G0W0@r²SCAN + r²SCAN relaxation energies predicts that interstitial Fe in wurtzite AlN (space group P63mc) (remark: a lower state may be missing; less sure for a partly filled d or f shell; an unsure finite-size correction; the host's gap may be too narrow; not converged with the cell's size; not checked against measurements) has an ε(3+/2+) − Ev of 0.61 eV.